Crystal; Case; Functional; Remark; Vertical level above valence band of β-Ga2O3 (charge +1 to +2) [eV]; Lattice relaxation energy following the vertical +1 → +2 transition [eV]; Configuration-coordinate difference ΔQ between the +2 and +1 charge states [amu^½ Å]
an O vacancy near the interface of amorphous SiO2 on β-Ga2O3(-201); 1.7 Å into the β-Ga2O3 from interface 2, at a site bonded to 3 Ga; hybrid DFT (HSE06); "one site in one model; a metastable level; a nearby site is lower; a lower state of another sort isn't counted; includes a wider rearrangement of the stack; not converged with the cell's size; this method missed its lab check; includes rebonding"; 1.23; 1.76; 12.3